When the aqueous conversion of [GaF2(OH)(H2O)3] (octahedral, singlet) to [GaF2(OH)(H2O)] (tetrahedral, singlet) (water gained or lost referenced to the liquid) is calculated with ωB97M-V/SMD//B3LYP-D4 with no outer waters (remark: not checked against measurements), the standard Gibbs free energy change at 25 °C is -3.3 kJ/mol.

We ran rev-vdW-DF2 on CH₃-covered Co/Si-terminated CoSi(100) (surface cell area 1.17 nm²) (remark: the surface itself rearranges; at best metastable in rev-vdW-DF2) and found that its eΦ at an adsorbate coverage of 13.7 per nm² is 4.19 eV and its layer-averaged Bader charge of the adsorbates at a surface density of 13.7 nm⁻² is -0.45 e.

When the reaction Y-O + HF → Y-F + H-O of one molecule with one Y-O bond in Y₂O₃ in the amorphous state (for one 2.21 Å Y–O linkage taken as typical, its attacked Y having 6 bonds to O and its outgoing O bridging 4 Y at 94°, 106° and 132° to the linkage) is calculated with r2SCAN+rVV10 (remark: this method missed its lab check on reaction energies; a learned potential made the glass; other bonds change too; the search is unsure in glasses with a metal; the molecule falls apart with no barrier; the attacked bond doesn't fully break), the reaction free energy ΔG (T = 25 °C, p = 1 bar for each gas) is -0.69 eV, the reaction free energy ΔG (T = 400 °C, p = 1 bar for each gas) is -0.13 eV and the reaction free energy ΔG (T = 900 °C, p = 1 bar for each gas) is 0.59 eV.

We ran LDA on r2SCAN+rVV10 geometries on a free-standing (001)-cut slab of Pbca TiO₂ (brookite) containing 7 layers of metal atoms (bare slab, Miller indices for a 9.2 × 5.4 × 5.1 Å cell) (remark: not checked against measurements) and found that its surface energy per unit area (mean of both faces) is 1.33 J m⁻² and its absolute vacuum-level difference between the two surfaces is 0.00 eV.

When a shorted capacitor of tetragonal (P4mm) KNbO3 (001) between MoO2-ended SrMoO3(001) electrodes (17 cation planes thick, ending in KO, cubic perovskite SrMoO3 strained to fit the film, abrupt single-domain model) is calculated with r2SCAN+rVV10 (remark: this method missed its lab check; sensitive to the k-mesh; carriers spilled into the film in r2SCAN+rVV10, so barriers and fields reflect a pinned band edge, not the interface; includes any change in the interface's bonding), the ΔΦB for electrons (P away from electrode − P toward electrode) is 0.47 eV, the n-type SBH difference between polarization states (away from minus toward the electrode, scaled to large film thickness) is 0.57 eV and the effective screening length of the electrodes is 0.067 Å.

We ran HSE06 on r2SCAN+rVV10 geometries on non-polar orthorhombic (Pbcn) HfO2 with Al on 6.25% of the cation sites and compensating vacancies on 1.56% of the O sites, with the dopants filling adjacent cation planes in turn, normal to the polar phase's c axis (unstrained Hf₃₀Al₂O₆₃ supercell) (remark: not checked against measurements) and found that its calculated bandgap energy (counting any defect levels) is 5.80 eV.

We ran r2SCAN+rVV10 on a neutral Al atom on Ge's site in H-covered Ge(110) (1.36 nm² surface cell) and found that its ⟨d(Al–host)⟩ for the bonds of Al in the top atomic layer is 2.49 Å, its average aluminum–host bond length (aluminum in the second atomic layer) is 2.46 Å, its mean Al–host bond length d_avg at a site in the third atomic layer is 2.45 Å, its mean length of the Al atom's bonds to the host (in the fourth atomic layer) is 2.45 Å, its mean Al-host bond distance (Al in the 6th atomic layer) is 2.44 Å and its mean length of the Al atom's bonds to the host (in the top atomic layer, without that site's H) is 2.42 Å.

We ran HSE06//r2SCAN+rVV10 on rearranged F-containing amorphous SiO₂ after replacement of 4.1 O/nm² with 2 F each (1.45 nm² surface cell) (remark: a rebuilt layer, which a real surface needn't reach; one patch of a glass that a learned potential made) and found that its vacuum potential energy step change from the unmodified surface, relative to the deep-slab potential is 0.11 eV.

We ran r2SCAN+rVV10 with HSE06 band edges on sodium in an interstitial position (Naᵢ) in cadmoselite (cadmium(II) selenide) (remark: a lower state may be missing) and found that its max. stable charge state q is 1 e and its lowest stable charge state is 0.00 e.

When aqueous-phase [Zr(NH₂O)(OH)₃(H₂O)₂] (distorted pentagonal bipyramidal, singlet, ligand bound by 1 O on N and 1 amine N; ligand, in any protonation state: hydroxylamine) is calculated with ωB97M-V/SMD//B3LYP-D4 with no outer waters, the ε_HOMO is -9.756 eV, the LUMO energy level (E_LUMO, potentially a diffuse state) is 0.588 eV, the implicit-solvent free energy of solvation is -179.7 kJ/mol and the magnitude of the dipole moment is 12.67 D.

When gaseous MoCpH (name: (cyclopentadienyl)hydridomolybdenum) is calculated with binary-encounter-Bethe (BEB) theory on Hartree-Fock orbitals with an ωB97M-V threshold (remark: not checked against measurements; Hartree-Fock's electronic state may differ from DFT's; a ground state's spin is unsure), the electron-impact ionisation rate coefficient for Maxwellian electrons at kT = 2 eV is 1.1e-15 m³/s, the electron-impact ionisation rate coefficient for Maxwellian electrons at kT = 3 eV is 6.4e-15 m³/s, the electron-impact ionisation rate coefficient for Maxwellian electrons at kT = 5 eV is 3.1e-14 m³/s and the electron-impact ionisation rate coefficient for Maxwellian electrons at kT = 10 eV is 1.3e-13 m³/s.

We ran RPBE-D3//r2SCAN+rVV10 on H₂S at the mono-Cl-terminated Si(111) surface, one Cl per topmost Si (not dissociated, surface concentration 0.87E14 cm-2) (remark: not checked against measurements) and found that its E_ads (negative for stable adsorption) is -0.15 eV.

We ran PBEsol + Boltzmann transport with a constant relaxation time on K4P3 (Cmcm) (r2SCAN structure, axes a < b < c) (remark: the same calculation in r2SCAN missed its lab check on Hall coefficients for a constant mean free path; without dispersion, so weakly bound layers or chains may lie too far apart; a component's sign depends on the scattering that is assumed; so anisotropic that a polycrystal's value can lie far from the mean; numerically unsure, as it hardly conducts in one direction) and found that its ordinary Hall coefficient for B ∥ a and ωcτ ≪ 1 at 295 K (RH < 0 for electrons) is 102 ×10⁻¹⁰ m³/C, its ordinary low-field Hall coefficient RH for B ∥ b at 295 K (negative for electrons) is -22.9 ×10⁻¹⁰ m³/C, its low-field ordinary Hall coefficient RH at 295 K for B ∥ c is 4.70 ×10⁻¹⁰ m³/C and its ordinary ⟨RH⟩ (295 K, B → 0, orientation average) is 28.0 ×10⁻¹⁰ m³/C.

When tetraisopropoxohafnium adsorbed on a full inhibitor layer of acetic acid (bound by AcOH + NH2* → C2H3O2* + NH3; 4.3 per nm²), less one molecule per cell, on a-Si₃N₄ with 4.3 NH₂/nm² and 4.3 NH/nm² (A = 1.16 nm², P = 10 Pa) is calculated with transition-state theory on HSE06-D3(BJ)//r2SCAN+rVV10 (remark: not checked against measurements; crowded by its periodic images; one patch of a glass that a learned potential made; the slab has a lower form; with estimated vibrations), the log10 θeq of the intact molecule at 250 °C, neglecting reactions is -7.1.

We ran PBE0-D3(BJ)//ωB97X-D3(BJ) on Zr–Cl bond scission on electron attachment to gas-phase ZrCl giving Zr⁻ and neutral Cl (remark: not checked against measurements; a ground state's spin is unsure; an atom's spin-orbit lowering may be too small) and found that its thermochemical onset at 0 K is 4.40 eV.

When gaseous CF3SO3H (name: trifluoromethanesulfonic acid) is calculated with binary-encounter-Bethe (BEB) theory on Hartree-Fock orbitals with an ωB97M-V threshold (remark: not checked against measurements), the total ionisation cross section σ_ion for 15 eV electrons is 0.135 Å², the total ionisation cross section σ_ion for 20 eV electrons is 1.00 Å², the total ionisation cross section σ_ion for 30 eV electrons is 3.88 Å², the total ionisation cross section σ_ion for 50 eV electrons is 7.48 Å², the total ionisation cross section σ_ion for 70 eV electrons is 9.10 Å² and the total ionisation cross section σ_ion for 100 eV electrons is 9.89 Å².

We ran RPBE//rev-vdW-DF2 on N adatom on Al-terminated Al₃Ti(110) (remark: the same calculation in rev-vdW-DF2 missed its lab check) and found that its formation energy with NH₃(g) and H₂(g) as reference states is -0.03 eV.

When interstitial H in amorphous In-Ga-Zn oxide (In:Ga:Zn = 4:1:1) (charge +1, as a hydroxyl whose O is bonded to Zn at 1.99 Å, Ga at 2.07 Å, In at 2.24 Å, with the next O 1.49 Å from H) is calculated with DFT (r2SCAN) (remark: a learned potential made the glass; this method's wavenumbers just missed their lab check), the harmonic O-H stretching frequency is 2533 cm⁻¹, the length of the O–H bond is 1.025 Å and the net Bader charge of H is 0.63 e.

When the gas-phase reaction SiH3N(C(CH3)(NCH3))(CH3) → SiH3NC(CH3)(NCH3) + CH3 is calculated with a collision-limit estimate on PBE0-D3(BJ) with Lindemann falloff (remark: not checked against measurements; a species has a lower, rearranged form), the upper bound on the rate constant as log10(k/s⁻¹), 300 °C, 100 Pa N₂ is -11.4.

We ran LAK on r2SCAN geometries on a Zn atom (neighbours O at 1.90, 1.90 and 1.94 Å; nearest metal Zn at 2.97 Å; 2.58 Å from the defect) at an O vacancy (charge +2; the missing O was bonded to 2 Ga and 1 Zn; nearest metals Zn at 2.6 Å, Ga at 2.9 Å, Ga at 3.0 Å, Ga at 3.1 Å and Ga at 3.2 Å) in amorphous Ga-Zn-O with Ga:Zn = 2:1 (remark: such values missed their lab check; a learned potential made the glass) and found that its ⁶⁷Zn NMR quadrupolar coupling parameter C_Q is 47.7 MHz and its ηQ is 0.09.

When a two-atom system of uncharged Fe and Pb in free space (lowest-energy electronic solution found, head-on encounter, energy as ECM) is calculated with scalar-relativistic ωB97M-V (remark: not checked against measurements; lacks spin-orbit coupling, which matters here), the internuclear separation at closest approach for E = 1 eV is 2.028 Å, the internuclear separation at closest approach for E = 3 eV is 1.900 Å, the internuclear separation at closest approach for E = 10 eV is 1.685 Å, the internuclear separation at closest approach for E = 30 eV is 1.440 Å and the internuclear separation at closest approach for E = 100 eV is 1.153 Å.

We ran r2SCAN+rVV10 on Be-doped zincblende GaN (6.25% cation substitution) with charge-compensating vacancies on 2.08% of the N sites (fully relaxed Ga₄₅Be₃N₄₇ supercell, one special quasi-random structure) and found that its effective coordination number of Ga is 3.9, its d_mean(Ga), bond length is 1.940 Å, its effective coordination number of Be is 3.3, its d_mean(Be), bond length is 1.730 Å, its effective coordination number of N is 3.9 and its d_mean(N), bond length is 1.923 Å.

When the F_O defect in a-In-Zn-O (In/Zn = 1/2) (O site originally coordinated by three Zn (1.92, 1.99, 2.08 Å) and one In (2.10 Å), EF at the CBM, referenced to ½F₂ and ½O₂) is calculated with DFT (r2SCAN) (remark: a learned potential made the glass; not checked against measurements; one site in one model; a lower form of another sort isn't counted), the formation energy in charge state +1 is -1.15 eV.

When Si-N bond breaking in silicon nitride (modeled by the cluster Si(NH₂)₂(OH)-NHSiH₃) by an aqueous F⁻/NH₄⁺ etchant (reactants plus 3 explicit H2O, preformed etchant complex conc. 1 M, associative mechanism) is calculated with PBE0-D3(BJ)/SMD//B3LYP-D4 (remark: this method missed its lab check), the free energy of the adduct INT4 relative to the isolated reactants at 25 °C is 18.7 kJ/mol, the relative free energy ΔG of the Si–N bond-breaking transition state TS5 at 25 °C (separated reactants taken as zero) is 27.3 kJ/mol and the ΔG of the product complex vs. separated reactants (25 °C) is -31.4 kJ/mol.

When a two-atom system of uncharged Mn and Lu in free space (lowest-energy electronic solution found, head-on encounter, energy as ECM) is calculated with scalar-relativistic PBE0 (remark: not checked against measurements), the internuclear separation at closest approach for E = 1000 eV is 0.624 Å and the internuclear separation at closest approach for E = 3000 eV is 0.4518 Å.

When a native silicon interstitial (Siᵢ) in titanium disilicide (Cmcm, orthorhombic) is calculated with DFT (PBEsol) (remark: the same calculation in r2SCAN missed its lab check on diffusion in compounds), the migration barrier along the a axis is 0.86 eV, the activation energy for diffusion along a (formation + migration), stoichiometric crystal at 300 °C is 5.23 eV, the migration barrier along b is 1.43 eV, the activation energy Q for diffusion ∥ b, defect formation energy plus migration barrier, stoichiometric compound at 300 °C is 5.80 eV, the c-axis migration barrier is 0.93 eV and the Q∥c (formation plus migration), stoichiometric crystal at 300 °C is 5.29 eV.

We ran PBE0-D3(BJ)//ωB97X-D3(BJ) on the gas-phase ion-pair formation e⁻ + GaH2(OMe) → GaH(OMe)⁺ + H⁻ + e⁻ (remark: not checked against measurements) and found that its thermochemical onset at 0 K is 9.76 eV.

We ran r2SCAN+rVV10 on a shorted parallel-plate capacitor made of (0001)-oriented WZ Al₀.₆₇Sc₀.₃₃N and (111)-oriented, titanium-terminated TiN electrodes (8 cation planes thick, ordered alloy with zigzag chains of the rarer cation, rock-salt TiN strained to fit the film, abrupt single-domain model, with 2/3 N added for each outermost cation at its top interface, polarized away from the top interface) (remark: not checked against measurements; the electrode is strained by up to 5.6%; an electrode reconstructed) and found that its Φn(top interface) − Φn(stoichiometric top interface) is 1.12 eV.

When the aqueous conversion of [VO2(C2H3O2)(OH)]⁻ (tetrahedral, singlet, ligand bound by 1 carboxyl O) to [VO2(C2H3O2)(OH)]⁻ (trigonal bipyramidal, singlet, ligand bound by 2 carboxyl O) (ligand, in any protonation state: acetate) is calculated with r2SCAN-D4/SMD//B3LYP-D4 with no outer waters (remark: not checked against measurements), the standard Gibbs free energy change at 25 °C is 1.6 kJ/mol.

We ran rev-vdW-DF2 on the reaction MoCp(CO)2(NO)(g) + 1/4 CH3CH(CH3)OH(g) → Mo(s) + 1/4 CH3C(CH3)O(g) + 11/8 CH2CHCCH(g) + 3/2 CO2(g) + 1/2 N2(g) (remark: this method missed its lab check, putting depositions too far uphill) and found that its ΔEel for the reaction is 1.72 eV, its reaction Gibbs energy at 200 °C with all gaseous species at partial pressures of 1 bar is -0.25 eV, its reaction Gibbs energy at 300 °C with all gaseous species at partial pressures of 1 bar is -0.63 eV and its reaction Gibbs energy at 400 °C with all gaseous species at partial pressures of 1 bar is -1.00 eV.

We ran DFT (r2SCAN) on an In atom (neighbours O at 2.12, 2.13, 2.14, 2.15, 2.27 and 2.32 Å; nearest metal Ga at 3.18 Å; 4.86 Å from the defect) at an O vacancy (charge +1; the missing O was bonded to 2 In and 1 Zn; nearest metals Zn at 1.9 Å, In at 2.0 Å, In at 2.0 Å, Ga at 3.3 Å and Zn at 3.6 Å) in a-InGaZnO₄ (cooling rate 3 K/ps) (remark: a learned potential made the glass; this form is never the stable one in HSE06) and found that its s-channel spin population in the atom's projector augmented-wave sphere is 0.005 electrons, its on-site p spin magnetisation within the PAW radius is 0.003 electrons and its local d spin magnetization in the PAW sphere is 0.002 electrons.

We ran r2SCAN+rVV10 on HfCp2Cl2 adsorbed on TiN(111), with a full layer of O in the places of the next N, and H on one O in three (not dissociated, surface concentration 1.08E14 cm-2) (remark: an idealized termination) and found that its shortest O-H···Cl hydrogen bond length, from surface H to acceptor Cl is 2.18 Å, its largest change in hafnium-chlorine bond length on adsorption is 0.037 Å and its largest change in hafnium-carbon bond length on adsorption is -0.028 Å.